According to DFT-r2SCAN, a (010) film of PdAuSn8 (about 12 Å thick (on the ordered crystal's own axes), with In for the outermost Sn) (remark: doubtful) has a density of states within about 0.2 eV of the Fermi level of 0.434 states/eV per atom.
At the DFT (LDA) level, trigonal RuCo2 [No. 164] shows a density of states within about 0.2 eV of the Fermi level of 1.556 states/eV per atom, a mean Fermi velocity of 3.121 10⁵ m/s, a spin polarisation near the Fermi level of -21.43 % and a largest spin moment on one atom of 1.326 μB.
According to DFT (LDA), a sheet of 4Hc-tantalum(IV) selenide (1L) has a density of states within about 0.2 eV of the Fermi level of 0.821 states/eV per atom.
At the DFT-r2SCAN level, the (311) face of face-centered cubic elemental magnesium (8.1 Å slab) shows a density of states within about 0.2 eV of the Fermi level of 0.461 states/eV per atom.
According to DFT-PBE, the (010) face of orthorhombic CoAl6 [No. 71] (9.4 Å slab) has a density of states within about 0.2 eV of the Fermi level of 0.511 states/eV per atom.
At the DFT-PBE level, the (11-20) face of AlB2-type vanadium diboride [No. 191] (6.0 Å slab) shows a density of states within about 0.2 eV of the Fermi level of 0.349 states/eV per atom.
At the DFT-PBE level, the (010) surface of Co4SiGe3 [Cm] (9.1 Å film) shows a density of states within about 0.2 eV of the Fermi level of 0.753 states/eV per atom.
At the DFT-r2SCAN level, the (11-20) surface of Ti2VCN2 [P3m1] (7.4 Å film) shows a density of states within about 0.2 eV of the Fermi level of 0.461 states/eV per atom.